According to PBEsol, the band of the antisymmetric C-H stretch of CH3 bonded to N (the higher in wavenumber of 2 such; 3 modes per cell) at the reacting site after the step Ge-H* + Hf(NMe2)4 → Ge-Hf(NMe2)3* + HNMe2 on (2×1)-reconstructed Ge(100) surface with each dimer atom capped by a single H (A<sub>cell</sub> = 1.3 nm²) (remark: the product may have lower forms) has an intensity-weighted average harmonic wavenumber of 3012 cm⁻¹.